Rh2ScSb [Fm-3m]; r2SCAN; unscreened Drude plasma frequency ħω_p 4.27 eV; energy of the lowest-lying plasmon 15.68 eV; solar energy absorption of an opaque layer 54 %; daylight transmittance of a 10 nm film 33 %; average interband contribution to Im(ε) in the 800–2500 nm range 11
RhCo4Ti [F-43m]; r2SCAN; unscreened Drude plasma frequency ħω_p 3.15 eV; energy of the lowest-lying plasmon 9.51 eV; −ε′/ε″ (633 nm) 0.23; solar energy absorption of an opaque layer 34 %; daylight transmittance of a 10 nm film 20 %; average interband contribution to Im(ε) in the 800–2500 nm range 74
GaIn4Ag3La2 [P-4m2]; r2SCAN; unscreened Drude plasma frequency ħω_p 4.46 eV; lowest principal unscreened plasma frequency 3.49 eV; energy of the lowest-lying plasmon 11.30 eV; −ε′/ε″ (633 nm) 0.20; solar energy absorption of an opaque layer 40 %; daylight transmittance of a 10 nm film 27 %
Ba3In2Sn9 [Immm]; r2SCAN; unscreened Drude plasma frequency ħω_p 3.63 eV; lowest principal unscreened plasma frequency 2.68 eV; energy of the lowest-lying plasmon 11.28 eV; −ε′/ε″ (633 nm) 0.48; solar energy absorption of an opaque layer 33 %; daylight transmittance of a 10 nm film 21 %
Hf3C2N [Immm]; r2SCAN; unscreened Drude plasma frequency ħω_p 5.86 eV; lowest principal unscreened plasma frequency 5.60 eV; energy of the lowest-lying plasmon 22.13 eV; solar energy absorption of an opaque layer 49 %; daylight transmittance of a 10 nm film 58 %; width of the hyperbolic region 0.00 eV
Sn3PdMg4 [P4/mmm]; r2SCAN; unscreened Drude plasma frequency ħω_p 7.90 eV; lowest principal unscreened plasma frequency 5.38 eV; energy of the lowest-lying plasmon 12.80 eV; −ε′/ε″ (633 nm) 2.2; solar energy absorption of an opaque layer 18 %; daylight transmittance of a 10 nm film 27 %
RuCaSi3 [I4mm]; r2SCAN; unscreened Drude plasma frequency ħω_p 4.56 eV; lowest principal unscreened plasma frequency 4.00 eV; energy of the lowest-lying plasmon 17.25 eV; −ε′/ε″ (633 nm) 0.52; solar energy absorption of an opaque layer 37 %; daylight transmittance of a 10 nm film 28 %
Sc4AgZn3 [R-3m]; r2SCAN; unscreened Drude plasma frequency ħω_p 4.19 eV; lowest principal unscreened plasma frequency 3.97 eV; energy of the lowest-lying plasmon 13.21 eV; solar energy absorption of an opaque layer 47 %; daylight transmittance of a 10 nm film 34 %; width of the hyperbolic region 0.00 eV